Relaxed structures from a DFT study of these cases:
- N on O's site with added F near the interface of amorphous Al2O3 on amorphous InGaZnO4
- N on O's site near the interface of amorphous Al2O3 on amorphous InGaZnO4

They can include metastable forms and reference structures, such as a clean host or a free molecule. Learned potentials proposed many of the starting structures, and made any amorphous part.

A periodic cell (Al52Ga20In20NO157Zn20, charge +3), relaxed in r2SCAN:
270
Lattice="11 0 0 0 11 0 0 0 25.6374" pbc="T T T"
O 0.272 9.889 0.247
Ga 8.265 3.735 0.303
O 7.549 9.468 0.27
In 2.547 3.925 0.427
Zn 6.881 0.243 0.611
Zn 3.497 0.576 0.659
O 5.665 7.192 0.684
In 10.886 6.12 1.025
Ga 5.678 5.299 1.052
In 3.545 7.462 1.084
In 9.4 9.088 1.069
O 5.836 3.206 1.175
O 8.955 5.281 1.161
O 1.37 7.662 1.18
O 3.811 5.329 1.372
O 9.03 2.631 1.615
Zn 10.934 2.837 1.581
O 3.32 9.862 1.614
O 0.38 0.935 1.74
O 2.985 2.199 1.696
Zn 1.453 9.607 1.828
O 0.95 4.429 2.043
O 5.882 0.292 2.367
O 9.747 7.502 2.52
Ga 5.854 2.11 2.579
O 8.86 10.507 2.588
O 6.428 5.557 2.823
Zn 8.478 5.879 2.988
O 4.255 7.674 3.099
Ga 10.422 0.268 3.15
In 4.347 9.843 3.406
Ga 2.857 2.079 3.496
Zn 8.873 2.859 3.495
O 0.484 9.684 3.544
Ga 1.642 4.868 3.641
O 7.179 2.109 3.919
O 4.621 2.735 3.858
Zn 5.041 4.711 3.882
O 1.087 6.568 4.025
Ga 10.785 7.912 3.983
In 7.413 10.892 4.16
O 3.034 0.427 4.313
In 6.061 7.288 4.273
O 9.518 4.448 4.39
Zn 2.906 7.206 4.404
O 6.09 9.328 4.362
O 10.172 1.476 4.51
O 1.674 3.166 4.51
O 3.278 5.235 4.537
O 8.016 6.87 4.866
Zn 1.61 10.139 5.109
O 3.085 8.918 5.217
Ga 5.833 2.527 5.441
Zn 10.858 3.302 5.418
O 6.219 4.31 5.484
O 8.678 10.235 5.716
O 6.107 0.751 5.797
O 10.7 8.082 5.777
Zn 3.973 0.559 6.045
In 8.298 5.064 5.976
O 5.044 6.779 6.087
In 2.897 4.192 6.353
O 4.08 2.442 6.491
In 9.94 0.634 6.646
In 8.79 8.305 6.673
O 0.838 10.723 6.745
O 0.911 4.584 6.866
Zn 0.312 6.509 6.889
O 9.831 2.75 7.005
In 3.975 8.237 7.051
O 4.424 10.29 7.323
Zn 5.7 5.41 7.372
O 9.392 6.314 7.384
O 1.81 7.699 7.64
In 6.612 10.826 7.668
O 7.443 4.45 7.765
O 7.074 8.766 7.754
Ga 0.878 9.315 7.925
O 4.053 4.507 8.044
O 8.552 0.502 8.253
O 6.132 1.934 8.447
Ga 4.437 2.689 8.474
In 8.137 2.627 8.55
O 10.201 8.947 8.565
In 0.168 3.49 8.682
O 3.484 1.208 9.097
Zn 8.411 5.626 9.056
O 4.231 8.414 9.117
O 10.966 1.368 9.157
O 5.978 6.137 9.216
Ga 4.027 10.344 9.188
O 2.015 10.035 9.376
Zn 2.102 7.325 9.582
In 6.348 8.205 9.649
O 9.398 3.981 9.679
Zn 1.685 0.98 9.785
O 5.834 10.514 9.77
O 1.721 3.889 9.971
Ga 9.99 7.925 10.144
O 8.272 7.157 10.248
In 9.551 0.239 10.274
Ga 4.779 5.253 10.275
O 0.271 6.617 10.264
O 4.628 3.382 10.374
Zn 6.058 1.424 10.47
N 1.769 9.063 10.545
O 7.999 1.727 10.556
O 3.235 6.281 10.692
Ga 2.946 3.062 11.18
O 9.676 9.393 11.26
O 2.894 9.24 11.422
O 2.205 1.453 11.584
In 9.147 3.015 11.715
In 1.121 5.265 11.651
O 5.762 8.518 11.724
Ga 4.234 7.45 11.831
O 5.461 5.915 11.976
Zn 7.499 6.417 12.018
O 10.134 0.983 12.231
O 5.36 1.128 12.248
O 0.009 3.563 12.339
Zn 5.629 10.28 12.328
O 8.181 4.688 12.462
O 2.807 4.232 12.574
Ga 0.869 1.323 12.82
Ga 9.808 9.052 13.072
O 8.319 7.842 13.217
Ga 2.198 9.129 13.23
Zn 4.402 4.87 13.379
O 3.307 7.531 13.379
O 0.485 8.289 13.427
O 0.379 5.643 13.628
Ga 6.035 2.009 13.678
O 7.909 2.197 13.715
O 1.486 10.797 13.728
O 5.924 3.813 13.968
Al 10.993 3.99 14.143
Al 7.751 4.135 14.075
O 6.417 10.167 14.168
O 0.555 2.245 14.389
Ga 7.071 8.476 14.352
O 9.484 10.018 14.613
Al 0.524 7.005 14.669
In 9.383 1.136 14.851
O 9.361 3.847 14.938
O 7.422 5.668 15.035
O 3.06 9.299 15.034
O 4.101 5.732 15.233
Al 3.618 7.578 15.231
O 5.66 7.63 15.306
O 5.372 1.482 15.363
Al 1.893 10.531 15.468
O 1.961 6.801 15.62
O 3.047 3.395 15.722
O 10.145 7.319 15.744
Al 6.214 10.977 15.745
Al 5.774 5.751 15.824
O 0.703 4.265 15.914
Al 2.451 5.069 15.987
Al 1.355 2.523 16.062
Al 8.588 6.515 16.113
O 8.002 8.331 16.167
Al 9.811 9.085 16.188
O 7.864 0.351 16.279
O 2.227 1.021 16.255
O 0.486 9.761 16.284
Al 4.574 2.788 16.359
O 10.47 1.91 16.607
Al 9.683 3.566 16.743
O 5.687 4.165 16.747
O 5.497 9.795 16.824
Al 6.376 8.216 17.011
O 8.877 5.167 17.232
O 7.987 2.86 17.304
O 3.934 7.713 17.28
O 6.658 6.411 17.388
Al 7.189 4.385 17.664
O 2.73 10.251 17.741
Al 7.863 1.197 17.83
O 2.481 5.25 17.769
O 4.282 1.984 17.889
Al 4.146 9.361 17.863
O 1.526 2.62 18.018
Al 1.012 9.664 17.982
Al 2.633 1.105 18.11
Al 2.687 6.91 18.299
O 10.07 9.147 18.321
O 10.309 3.567 18.506
O 1.327 8.019 18.484
O 6.436 0.56 18.646
Al 10.85 1.819 18.622
Al 1.153 4.338 18.627
O 6.726 8.521 18.735
O 0.802 0.222 18.805
O 9.273 0.874 18.813
O 0.117 5.793 18.846
Al 9.448 5.102 19.189
Al 7.187 6.813 19.201
Al 10.684 7.485 19.196
O 8.934 6.897 19.28
O 7.422 4.814 19.363
Al 5.086 1.569 19.455
O 4.529 9.381 19.643
Al 9.447 10.311 19.595
Al 6.347 10.007 19.801
O 3.318 0.962 19.868
O 3.398 6.777 19.92
O 1.864 4.263 20.32
O 0.43 1.93 20.418
O 5.96 2.85 20.445
O 5.904 6.437 20.38
O 7.974 10.176 20.492
Al 0.938 0.208 20.682
Al 4.793 7.807 20.746
Al 6.117 4.666 20.808
O 2.071 9.796 20.843
O 5.543 0.402 20.88
O 9.729 4.78 20.913
O 0.094 7.53 20.933
Al 3.738 10.55 20.921
Al 2.913 5.508 21.048
O 10.435 10.319 21.02
Al 1.267 3.018 21.448
O 6.152 8.826 21.479
O 4.341 4.612 21.647
Al 1.647 8.197 21.744
Al 6.575 1.7 21.803
Al 0.006 5.841 21.771
O 3.568 8.204 22.03
O 1.762 6.288 22.138
Al 7.566 9.642 22.126
O 8.25 2.363 22.24
O 7.171 4.874 22.31
Al 8.869 4.212 22.37
O 0.945 0.478 22.509
O 2.646 2.48 22.506
O 0.336 3.949 22.591
O 3.834 10.951 22.744
Al 10.58 10.233 22.827
Al 4.111 3.384 22.903
O 6.973 0.128 23.014
O 9.032 9.093 22.979
O 5.585 2.421 23.121
O 9.761 5.968 23.075
Al 2.421 0.858 23.28
O 0.743 8.86 23.261
Al 6.565 5.768 23.717
O 5.004 6.441 23.681
Al 9.244 7.483 23.747
Al 4.118 7.909 23.653
Al 5.317 10.835 23.719
Al 8.669 1.708 23.851
O 9.97 0.52 24.189
O 9.28 3.547 24.227
O 7.562 7.173 24.222
Al 0.07 3.905 24.29
O 5.33 9.137 24.267
O 4.044 3.476 24.683
O 2.803 8.05 24.8
O 2.115 0.529 24.948
Al 5.694 2.641 25.006
Al 1.026 8.397 24.993
O 6.678 4.613 25.111
O 0.98 5.14 25.135
O 5.157 0.815 25.224
O 7.474 1.948 25.172
O 10.243 7.671 25.219
Al 6.523 8.224 25.215
O 0.569 2.564 25.331
Al 0.409 0.719 25.48

A periodic cell (Al52Ga20In20NO157Zn20, charge +4, net moment 1 μB), relaxed in r2SCAN:
270
Lattice="11 0 0 0 11 0 0 0 25.6374" pbc="T T T"
Ga 8.277 3.74 0.299
O 7.556 9.471 0.283
O 0.272 9.891 0.265
In 2.563 3.94 0.429
Zn 6.889 0.248 0.599
Zn 3.498 0.578 0.651
O 5.672 7.206 0.7
Ga 5.7 5.313 1.048
In 10.89 6.122 1.024
In 3.55 7.458 1.09
In 9.402 9.08 1.086
O 5.85 3.216 1.176
O 8.963 5.286 1.167
O 1.375 7.657 1.212
O 3.835 5.328 1.393
O 9.051 2.631 1.604
Zn 10.954 2.851 1.576
O 3.324 9.866 1.612
O 0.398 0.946 1.749
O 2.996 2.209 1.685
Zn 1.46 9.606 1.833
O 0.956 4.451 2.057
O 5.896 0.292 2.372
Ga 5.855 2.112 2.569
O 9.76 7.503 2.563
O 8.869 10.5 2.606
O 6.447 5.573 2.831
Zn 8.497 5.879 2.997
Ga 10.428 0.277 3.142
O 4.244 7.671 3.113
In 4.358 9.84 3.391
Ga 2.859 2.094 3.48
Zn 8.873 2.869 3.473
O 0.49 9.692 3.555
Ga 1.623 4.874 3.665
Zn 5.024 4.72 3.839
O 7.182 2.125 3.91
O 4.623 2.745 3.851
Ga 10.801 7.938 4.022
In 7.408 10.895 4.147
O 1.054 6.549 4.163
O 3.057 0.443 4.296
In 6.062 7.285 4.273
O 9.515 4.45 4.385
Zn 2.904 7.205 4.425
O 6.086 9.327 4.374
O 10.163 1.466 4.518
O 1.671 3.157 4.508
O 3.273 5.229 4.536
O 8.009 6.876 4.914
Zn 1.638 10.213 5.08
O 3.061 8.931 5.223
Ga 5.846 2.546 5.417
Zn 10.851 3.28 5.408
O 6.208 4.332 5.474
O 6.115 0.773 5.783
O 10.704 8.136 5.837
O 8.6 10.238 5.77
Zn 4.013 0.569 6.014
In 8.286 5.023 5.978
O 5.014 6.782 6.08
In 2.908 4.182 6.349
O 4.095 2.445 6.496
In 9.921 0.64 6.633
In 8.734 8.257 6.654
O 0.813 10.715 6.72
Zn 0.3 6.443 6.816
O 0.914 4.539 6.859
O 9.778 2.765 6.989
In 3.974 8.259 7.034
Zn 5.685 5.416 7.349
O 4.459 10.297 7.293
O 9.398 6.27 7.367
O 1.794 7.633 7.626
In 6.658 10.799 7.613
O 7.02 8.722 7.736
Ga 0.748 9.189 7.732
O 7.409 4.443 7.779
O 4.052 4.499 8.063
O 8.562 0.496 8.262
O 6.129 1.899 8.467
Ga 4.447 2.668 8.468
O 10.127 8.906 8.526
In 8.123 2.624 8.561
In 0.148 3.496 8.669
Zn 8.401 5.616 9.043
O 3.466 1.177 9.072
O 10.974 1.383 9.119
O 4.134 8.461 9.119
Ga 4.064 10.379 9.144
O 5.947 6.164 9.197
O 1.873 9.982 9.309
Zn 2.145 7.238 9.524
In 6.306 8.211 9.641
O 9.391 3.98 9.691
O 5.866 10.478 9.74
Zn 1.678 0.986 9.765
O 1.692 3.94 9.971
Ga 9.975 7.902 10.113
In 9.562 0.23 10.237
Ga 4.783 5.212 10.228
O 8.266 7.14 10.246
O 0.323 6.66 10.263
O 4.6 3.355 10.368
N 1.781 9.136 10.441
Zn 6.082 1.368 10.475
O 8.006 1.711 10.556
O 3.291 6.3 10.697
Ga 2.909 3.099 11.17
O 9.77 9.383 11.233
O 2.63 9.576 11.343
O 2.189 1.482 11.562
In 9.155 2.973 11.731
In 1.057 5.262 11.664
O 5.7 8.499 11.698
Ga 4.354 7.267 11.929
O 5.519 5.796 11.983
Zn 7.57 6.385 12.022
O 10.163 0.955 12.175
O 5.387 1.088 12.253
O 0.023 3.528 12.361
Zn 5.622 10.238 12.376
O 8.226 4.664 12.484
O 2.785 4.267 12.57
Ga 0.866 1.339 12.816
Ga 9.807 9.065 13.058
O 8.308 7.871 13.183
O 3.305 7.621 13.325
Ga 2.167 9.146 13.261
Zn 4.406 4.734 13.416
O 0.48 8.29 13.422
O 0.281 5.653 13.61
Ga 6.085 1.957 13.685
O 7.954 2.166 13.712
O 1.506 10.821 13.743
O 5.958 3.761 13.976
Al 7.767 4.125 14.092
Al 10.974 3.985 14.163
O 6.433 10.163 14.187
O 0.508 2.212 14.407
Ga 7.107 8.479 14.384
O 9.483 10.009 14.611
Al 0.498 6.996 14.665
In 9.41 1.124 14.893
O 9.354 3.834 14.977
O 7.429 5.679 15.026
O 3.054 9.302 15.04
O 4.117 5.746 15.189
Al 3.623 7.591 15.233
O 5.665 7.641 15.304
O 5.395 1.47 15.371
Al 1.907 10.546 15.496
O 1.969 6.795 15.558
O 3.077 3.401 15.697
Al 5.782 5.767 15.82
O 10.14 7.319 15.759
Al 6.228 10.97 15.771
O 0.745 4.276 15.864
Al 2.466 5.072 15.966
Al 1.36 2.536 16.067
Al 8.582 6.509 16.139
O 8.003 8.335 16.176
Al 9.815 9.088 16.204
O 7.881 0.338 16.303
O 2.24 1.044 16.258
O 0.484 9.779 16.286
Al 4.589 2.783 16.358
O 10.471 1.918 16.637
O 5.686 4.179 16.737
Al 9.637 3.542 16.781
O 5.494 9.79 16.833
Al 6.375 8.219 17.025
O 8.862 5.156 17.246
O 7.96 2.851 17.331
O 3.926 7.713 17.269
O 6.665 6.418 17.385
Al 7.171 4.387 17.685
O 2.479 5.263 17.748
O 2.728 10.257 17.718
Al 7.861 1.187 17.856
O 4.29 1.994 17.892
Al 4.139 9.361 17.87
O 1.532 2.639 18.015
Al 1.01 9.672 17.986
Al 2.636 1.117 18.115
Al 2.688 6.911 18.305
O 10.073 9.154 18.319
O 10.304 3.57 18.518
O 1.329 8.024 18.477
Al 10.855 1.825 18.636
Al 1.161 4.349 18.63
O 6.428 0.551 18.651
O 6.725 8.52 18.745
O 0.815 0.233 18.805
O 9.277 0.877 18.83
O 0.119 5.797 18.84
Al 9.451 5.107 19.2
Al 7.19 6.817 19.217
Al 10.69 7.487 19.199
O 8.938 6.903 19.276
O 7.416 4.825 19.376
Al 5.087 1.572 19.462
O 4.524 9.382 19.646
Al 9.447 10.31 19.605
Al 6.344 10.006 19.814
O 3.321 0.963 19.866
O 3.399 6.78 19.922
O 1.873 4.271 20.32
O 0.44 1.937 20.422
O 5.962 2.853 20.449
O 5.903 6.443 20.391
O 7.974 10.176 20.498
Al 0.942 0.212 20.687
Al 6.114 4.671 20.82
Al 4.792 7.812 20.755
O 2.074 9.799 20.845
O 5.542 0.405 20.886
O 9.731 4.79 20.922
O 0.1 7.532 20.934
Al 3.739 10.554 20.927
O 10.441 10.319 21.022
Al 2.916 5.516 21.058
Al 1.276 3.026 21.45
O 6.149 8.835 21.484
O 4.345 4.62 21.655
Al 6.579 1.704 21.808
Al 0.01 5.846 21.783
Al 1.648 8.201 21.751
O 3.568 8.207 22.039
O 1.765 6.295 22.147
Al 7.567 9.645 22.134
O 8.253 2.369 22.242
O 7.173 4.88 22.317
Al 8.868 4.217 22.376
O 0.945 0.482 22.511
O 2.651 2.484 22.51
O 0.349 3.961 22.593
O 3.834 10.955 22.748
Al 10.582 10.237 22.831
Al 4.115 3.387 22.907
O 6.976 0.133 23.02
O 9.036 9.098 22.984
O 5.589 2.424 23.125
O 9.766 5.974 23.087
Al 2.421 0.862 23.283
O 0.743 8.864 23.269
Al 6.569 5.779 23.721
O 5.006 6.449 23.702
Al 4.116 7.915 23.664
Al 5.319 10.841 23.72
Al 9.248 7.49 23.755
Al 8.675 1.711 23.852
O 9.975 0.522 24.196
O 9.29 3.55 24.227
O 7.564 7.183 24.228
Al 0.081 3.908 24.29
O 5.329 9.146 24.276
O 4.055 3.486 24.686
O 2.799 8.049 24.814
O 2.114 0.523 24.949
Al 5.701 2.647 25.006
Al 1.026 8.405 25
O 6.691 4.626 25.116
O 0.991 5.141 25.142
O 5.163 0.822 25.229
O 7.48 1.955 25.173
O 10.248 7.674 25.232
Al 6.524 8.233 25.221
O 0.578 2.567 25.332
Al 0.411 0.722 25.483

A periodic cell (Al52Ga20In20NO157Zn20, charge +4, net moment 1 μB), relaxed in r2SCAN:
270
Lattice="11 0 0 0 11 0 0 0 25.6374" pbc="T T T"
Ga 8.283 3.731 0.299
O 7.565 9.468 0.29
O 0.275 9.891 0.271
In 2.573 3.942 0.425
Zn 6.89 0.245 0.582
Zn 3.507 0.581 0.642
O 5.679 7.213 0.713
Ga 5.711 5.316 1.043
In 10.894 6.115 1.012
In 3.552 7.453 1.097
In 9.408 9.07 1.093
O 5.868 3.213 1.176
O 8.972 5.274 1.172
O 1.377 7.656 1.227
O 3.847 5.326 1.391
O 9.068 2.616 1.6
Zn 10.971 2.848 1.581
O 3.345 9.871 1.611
O 3.008 2.21 1.675
O 0.415 0.941 1.759
Zn 1.482 9.615 1.821
O 0.962 4.46 2.057
O 5.926 0.282 2.369
Ga 5.894 2.102 2.564
O 9.778 7.484 2.574
O 8.903 10.466 2.642
O 6.464 5.567 2.828
Zn 8.519 5.851 3.008
O 4.244 7.67 3.12
Ga 10.457 0.264 3.155
In 4.397 9.837 3.379
Ga 2.897 2.094 3.47
Zn 8.901 2.848 3.469
O 0.536 9.682 3.565
Ga 1.644 4.865 3.663
O 4.657 2.736 3.841
Zn 5.053 4.7 3.834
O 7.211 2.113 3.91
Ga 10.87 7.924 3.986
O 1.091 6.534 4.217
In 7.442 10.887 4.168
O 3.126 0.452 4.3
In 6.064 7.267 4.26
O 9.534 4.427 4.387
O 6.122 9.309 4.365
O 10.177 1.432 4.545
O 1.687 3.135 4.484
O 3.297 5.198 4.522
Zn 2.962 7.183 4.49
O 7.996 6.828 4.932
Zn 1.712 10.281 5.051
O 3.084 8.944 5.238
Ga 5.857 2.527 5.421
Zn 10.867 3.231 5.412
O 6.228 4.312 5.482
O 6.159 0.763 5.789
O 10.656 8.092 5.811
O 8.581 10.212 5.839
In 8.293 4.954 5.987
Zn 4.061 0.537 6.056
O 4.974 6.771 6.051
In 2.94 4.142 6.332
O 4.13 2.419 6.492
In 8.648 8.172 6.62
In 9.938 0.618 6.697
O 0.815 10.646 6.696
O 0.938 4.421 6.847
Zn 0.333 6.288 6.861
O 9.754 2.749 6.995
In 4.018 8.287 7.043
O 9.438 6.215 7.339
Ga 0.523 8.952 7.319
O 4.547 10.293 7.342
Zn 5.671 5.428 7.358
O 1.759 7.6 7.58
In 6.722 10.742 7.594
O 6.947 8.627 7.697
O 7.397 4.472 7.815
O 4.053 4.472 8.048
O 8.565 0.507 8.295
O 10.076 8.886 8.439
O 6.112 1.872 8.526
Ga 4.426 2.634 8.502
In 8.095 2.635 8.571
In 0.184 3.393 8.687
O 3.414 1.106 9.002
Zn 8.479 5.6 9.042
O 0.038 1.28 9.067
O 3.999 8.499 9.115
O 5.842 6.205 9.188
Ga 4.191 10.398 9.256
Zn 2.194 7.55 9.559
O 9.433 3.966 9.672
In 6.346 8.187 9.672
O 6.028 10.406 9.71
Zn 1.692 0.756 9.803
O 1.668 4.008 9.962
Ga 9.979 7.972 10.079
Ga 4.68 5.223 10.2
O 8.298 7.122 10.217
In 9.579 0.267 10.269
O 4.516 3.362 10.349
O 0.446 6.914 10.341
O 1.692 9.737 10.277
Zn 6.164 1.306 10.5
O 8.05 1.755 10.563
O 3.23 6.367 10.711
Ga 2.835 3.116 11.16
O 9.702 9.412 11.226
O 3.651 10.206 11.202
N 2.496 9.563 11.34
O 2.127 1.506 11.538
In 1.108 5.371 11.646
In 9.174 3.028 11.745
O 5.783 8.412 11.734
O 5.48 5.738 11.959
Zn 7.526 6.411 12.018
Ga 4.371 7.237 11.956
O 10.162 0.998 12.201
O 5.451 1.103 12.245
O 0.03 3.62 12.334
Zn 5.449 10.199 12.405
O 8.203 4.699 12.479
O 2.771 4.282 12.567
Ga 0.869 1.35 12.838
Ga 9.778 9.07 13.051
O 8.306 7.864 13.197
O 3.326 7.664 13.338
Ga 2.125 9.155 13.292
Zn 4.398 4.703 13.417
O 0.447 8.318 13.456
O 0.327 5.701 13.611
Ga 6.107 1.972 13.68
O 7.972 2.206 13.722
O 1.488 10.85 13.78
O 5.961 3.773 14.001
Al 10.992 4.037 14.141
Al 7.769 4.156 14.094
O 6.374 10.164 14.179
O 0.526 2.275 14.391
Ga 7.079 8.494 14.364
O 9.461 10.031 14.597
Al 0.49 7.024 14.695
In 9.41 1.142 14.883
O 9.369 3.895 14.962
O 7.416 5.702 15.03
O 3.034 9.318 15.058
O 4.107 5.761 15.187
Al 3.623 7.611 15.236
O 5.65 7.657 15.309
O 5.392 1.488 15.364
Al 1.899 10.566 15.525
O 1.968 6.827 15.581
O 3.075 3.424 15.697
Al 5.77 5.781 15.821
O 10.127 7.34 15.779
Al 6.212 10.981 15.761
O 0.742 4.309 15.874
Al 2.466 5.097 15.97
Al 1.36 2.568 16.057
Al 8.563 6.535 16.145
O 7.987 8.363 16.167
Al 9.791 9.113 16.189
O 7.87 0.349 16.29
O 2.235 1.074 16.261
O 0.458 9.807 16.294
Al 4.59 2.801 16.352
O 10.471 1.943 16.616
O 5.678 4.2 16.749
Al 9.649 3.576 16.761
O 5.482 9.814 16.84
Al 6.363 8.241 17.023
O 8.86 5.178 17.248
O 7.965 2.87 17.308
O 3.929 7.73 17.28
O 6.668 6.441 17.384
Al 7.173 4.401 17.679
O 2.711 10.273 17.709
Al 7.859 1.207 17.838
O 2.481 5.28 17.755
O 4.287 2.01 17.888
Al 4.126 9.381 17.87
O 1.526 2.658 18.016
Al 0.989 9.687 17.991
Al 2.632 1.14 18.111
Al 2.684 6.93 18.306
O 10.069 9.17 18.337
O 10.301 3.589 18.509
O 1.325 8.043 18.483
Al 10.851 1.846 18.631
Al 1.159 4.367 18.629
O 6.432 0.574 18.651
O 6.722 8.54 18.745
O 0.808 0.25 18.808
O 9.274 0.897 18.817
O 0.117 5.815 18.847
Al 9.447 5.123 19.195
Al 7.186 6.835 19.212
Al 10.683 7.506 19.203
O 8.933 6.917 19.283
O 7.413 4.837 19.372
Al 5.086 1.591 19.456
O 4.519 9.402 19.647
Al 9.443 10.334 19.605
Al 6.343 10.027 19.807
O 3.319 0.981 19.862
O 3.395 6.799 19.926
O 1.873 4.285 20.32
O 0.435 1.953 20.422
O 5.96 2.869 20.448
O 5.902 6.46 20.392
O 7.971 10.197 20.498
Al 0.938 0.229 20.686
Al 6.117 4.686 20.814
Al 4.79 7.829 20.753
O 2.073 9.815 20.85
O 5.54 0.422 20.884
O 9.731 4.801 20.918
O 0.097 7.548 20.94
Al 3.737 10.575 20.922
O 10.435 10.338 21.025
Al 2.916 5.53 21.058
Al 1.277 3.038 21.447
O 6.145 8.851 21.487
O 4.346 4.636 21.659
Al 1.65 8.212 21.749
Al 6.581 1.717 21.8
Al 0.009 5.859 21.777
O 3.568 8.213 22.045
O 1.762 6.304 22.148
Al 7.569 9.655 22.13
O 8.257 2.377 22.239
O 7.176 4.889 22.315
Al 8.874 4.225 22.372
O 0.944 0.496 22.513
O 2.652 2.495 22.512
O 0.342 3.964 22.591
O 3.836 10.965 22.747
Al 10.583 10.246 22.83
Al 4.119 3.397 22.904
O 6.982 0.142 23.02
O 9.036 9.105 22.983
O 5.595 2.434 23.122
O 9.767 5.981 23.086
Al 2.421 0.871 23.281
O 0.745 8.875 23.272
Al 6.573 5.784 23.72
O 5.012 6.459 23.72
Al 4.117 7.922 23.669
Al 5.322 10.846 23.712
Al 8.677 1.712 23.845
Al 9.249 7.497 23.752
O 9.976 0.524 24.199
O 9.294 3.551 24.229
O 7.569 7.187 24.232
Al 0.085 3.903 24.288
O 5.331 9.153 24.281
O 4.063 3.491 24.685
O 2.8 8.051 24.822
O 2.116 0.52 24.948
Al 5.708 2.653 25.002
Al 1.028 8.411 24.998
O 6.698 4.628 25.114
O 0.999 5.136 25.138
O 5.169 0.826 25.223
O 7.486 1.956 25.171
O 10.252 7.675 25.233
Al 6.526 8.235 25.223
O 0.584 2.565 25.336
Al 0.414 0.721 25.482
